Computed values

Within rev-vdW-DF2, scission of surface-bound CHCHO into surface-bound HCO and CH on Cu(111) (remark: not checked against measurements) is found to have a reaction energy (each species adsorbed separately) of 1.79 eV.

Within r2SCAN+rVV10, the reaction CH3* + H* → CH4(g) (recombinative desorption) at two bonded surface atoms (Ga-CH3 and N-H) on otherwise clean GaN(10-10) at ε∥ = +3.0% (1.40 nm² cell) (remark: not checked against measurements) is found to have a reaction energy (to the separated products) of 1.60 eV, a reaction energy (to the adsorbed products, before desorption) of 1.35 eV and a desorption energy of the gaseous product of 0.25 eV.

Within ωB97M-V//r2SCAN+rVV10, the reaction Ru(cymene)(chd) → Ru(cymene)* + chd (with further changes of bonds; Ru(cymene)(chd) = (1,3-cyclohexadiene)(p-cymene)ruthenium) on amorphous SiO2 with 4.1 OH per nm² (1.45 nm² cell) (remark: not checked against measurements; one patch of a glass that a learned potential made; the slab has a lower form) is found to have a reaction energy (from the separated reactants to the separated products, with the surface annealed) of 0.70 eV.

Within RPBE//rev-vdW-DF2, the reaction CH3NH* → CH3* + NH* on Si-terminated TiSi(210) (axes b < c < a) (remark: not checked against measurements) is found to have a reaction energy (each species adsorbed separately) of -0.37 eV.

Within r2SCAN+rVV10//rev-vdW-DF2, the reaction HI* + O* → OH* + I* on Al/Ni-terminated NiAl(110) (remark: not checked against measurements) is found to have a reaction energy (each species adsorbed separately) of -1.41 eV.

the elementary step AlClI* → AlI* + Cl* at the Al/Ir-terminated (110) surface of IrAl was studied in RPBE//rev-vdW-DF2 (remark: this method puts whole depositions too far uphill), where its reaction energy (each species adsorbed separately) equals 0.29 eV.

Within r2SCAN+rVV10//rev-vdW-DF2, CH2CCH* → CH2CC* + H* on the N-terminated ε-TaN(10-11) surface (remark: not checked against measurements) is found to have a reaction energy (each species adsorbed separately) of 0.10 eV.

C4* (star) → CCC* + C* on Mo(321) (star-C4: three bare carbon atoms around a fourth) was studied in r2SCAN+rVV10//rev-vdW-DF2 (remark: not checked against measurements), where its reaction energy (each species adsorbed separately) equals -1.37 eV.

the decomposition of surface-bound SiCl2(CH3)2 to surface-bound SiCl(CH3)2 and chlorine adatom on Ir(111) was studied in r2SCAN+rVV10//rev-vdW-DF2 (remark: not checked against measurements), where its reaction energy (each species adsorbed separately) equals -1.44 eV.

WOI2* → WI2* + O* on the Si-terminated tetragonal WSi2(112) surface was studied in rev-vdW-DF2 (remark: this method puts whole depositions too far uphill; the surface itself rearranges), where its reaction energy (each species adsorbed separately) equals -0.45 eV.

Within r2SCAN+rVV10//rev-vdW-DF2, SiHCl* → SiCl* + H* on the Si-terminated TaSi2(10-12) surface (remark: not checked against measurements) is found to have a reaction energy (each species adsorbed separately) of -0.35 eV.

Within r2SCAN+rVV10//rev-vdW-DF2, the reaction Ti(CH3CH(CH3)O)3(CH3C(CH3)O)* → Ti(CH3CH(CH3)O)3* + CH3C(CH3)O* on Al-terminated γ-TiAl(110) (remark: this method puts whole depositions too far uphill; the slab's lower magnetic state isn't used) is found to have a reaction energy (each species adsorbed separately) of 0.16 eV.

Within r2SCAN+rVV10, the reaction MoOCl4 → MoCl4* + O* on 0.25 ML O(hcp)/Ru(0001) in the (2×2) phase (1.01 nm² cell) (remark: not checked against measurements) is found to have a reaction energy (from the separated reactants to the adsorbed products) of -3.34 eV.

Within r2SCAN+rVV10, the reaction Si-O + HBr → Si-Br + H-O of one molecule with one Si-O bond in organosilicate glass (SiCOH) with CH3/Si = 1 (Si22C22O33H66 model) (at one 1.63 Å bond picked as typical, with the attacked Si bonded to 3 O and 1 C, and the leaving O to 2 Si at an angle of 130° to the bond) (remark: this method missed its lab check on reaction energies; the glass is a bond-switching model) is found to have a reaction energy (from the free gas and the empty glass, negative if favourable) of 0.39 eV.

Within r2SCAN+rVV10, the reaction Zr-O + HF → Zr-F + H-O of one molecule with one Zr-O bond in amorphous Zr2Al2O7 (mean over 2 typical bonds) (remark: this method missed its lab check on reaction energies; a learned potential made the glass; the search is unsure in glasses with a metal; many such bonds gave no path; at some sites the attacked bond doesn't fully break) is found to have a reaction energy (from the free gas and the empty glass, negative if favourable) of 0.16 eV.

The reaction Si-H + NH3 → Si-NH2 + H2 of one molecule with one Si-H bond in Si40C44H60 model of a-SiC:H at 42 at% H (at one 1.5 Å bond picked for a low product, with the attacked Si bonded to 1 H and 3 C, and the leaving H to 1 Si) was studied in r2SCAN on r2SCAN+rVV10 geometries (remark: the same calculation in r2SCAN+rVV10 missed its lab check on reaction energies; the glass is a bond-switching model), where its reaction energy (from the free gas and the empty glass, with the by-product removed to the gas, negative if favourable) equals -0.24 eV.

Within HSE06-D3(BJ)//r2SCAN+rVV10, the reaction RuCpEt(CO)2 → Ru(C5H5)Et(CO)* + CO (RuCpEt(CO)2 = dicarbonyl(cyclopentadienyl)(ethyl)ruthenium) at a full inhibitor layer of acetylacetone (enol) (bound by Hacac + NH2* → C5H7O2* + NH3; 3.4 per nm²), less one molecule per cell, on amorphous Si3N4 with surface densities of 4.3 NH2 and 4.3 NH per nm² (1.16 nm² cell) (remark: not checked against measurements; its edge-sharing tetrahedra may be unusually reactive; one patch of a glass that a learned potential made; the slab has a lower form) is found to have a reaction energy (from the separated reactants to the adsorbed products) of 2.12 eV and a reaction energy (from the separated reactants to the separated products) of 2.22 eV.

The reaction O-H* + Hf(MeCp)2Me(OMe) → O-Hf(MeCp)2(OMe)* + CH4 (Hf(MeCp)2Me(OMe) = methoxo(methyl)bis(methylcyclopentadienyl)hafnium) at a full inhibitor layer of butylphosphonic acid (bound by BuPO3H2 + OH* → PC4H10O3* + H2O; 3.3 per nm²) on non-crystalline HfO2 with 6.7 surface OH groups per square nanometer (1.19 nm² cell) was studied in HSE06-D3(BJ)//r2SCAN+rVV10 (remark: not checked against measurements; a spectator ligand has slipped on or left its metal; one patch of a glass that a learned potential made), where its reaction energy (from the separated reactants to the adsorbed products) equals 0.30 eV.

The reaction Si-C + NH3 → Si-NH2 + H-C of one molecule with one Si-C bond in organosilicate glass (SiCOH) with CH2 as a quarter of its bridges (modelled as Si32C16O48H32) (at one 1.86 Å bond picked for a low transition state, with the attacked Si bonded to 2 O and 2 C, and the leaving C to 2 H and 2 Si at angles of 105°, 106° and 126° to the bond) was studied in r2SCAN on r2SCAN+rVV10 geometries (remark: the same calculation in r2SCAN+rVV10 missed its lab check on reaction energies; the glass is a bond-switching model), where its reaction energy (from the free gas and the empty glass, negative if favourable) equals -0.24 eV.

Within rev-vdW-DF2, the reaction Al(CH3CH(CH2)CH3)2(Me-amd)* → Al(CH3CH(CH2)CH3)(Me-amd)* + CH3CH(CH2)CH3* on Al-terminated θ-CuAl2(001) (Me-amd: N,N'-dimethylacetamidinate) (remark: this method puts whole depositions too far uphill) is found to have a reaction energy (each species adsorbed separately) of -0.19 eV.

the splitting of surface-bound CH2NH2 into surface-bound CH2NH and one hydrogen adatom on the silicon/titanium-terminated (131) face of C54 TiSi2 (a-axis shortest, c-axis longest) was studied in optB88-vdW//rev-vdW-DF2 (remark: not checked against measurements), where its reaction energy (each species adsorbed separately) equals -0.10 eV.

Within r2SCAN+rVV10//rev-vdW-DF2, Co(CO)3(NO)(ads) → Co(CO)2(NO)(ads) + CO(ads) on mixed-terminated (Al/Co) CoAl(110) (remark: this method puts whole depositions too far uphill; the slab's lower magnetic state isn't used) is found to have a reaction energy (each species adsorbed separately) of -1.58 eV.

Within RPBE//rev-vdW-DF2, the reaction AlH(CH3)2* + TaBr5* → AlH(CH3)2Br* + TaBr4* on Al-terminated Al3Ta(110) (remark: this method puts whole depositions too far uphill) is found to have a reaction energy (each species adsorbed separately) of -1.08 eV.

the reaction SiH3F* → SiH2F* + H* on Si/Ti-terminated Ti5Si3(0001) was studied in optB88-vdW//rev-vdW-DF2 (remark: not checked against measurements; the program warned about an electronic state), where its reaction energy (each species adsorbed separately) equals -0.93 eV.